Simulation summary

LiYS2 [I-42d] by r²SCAN → calculated smallest direct gap 3.53 eV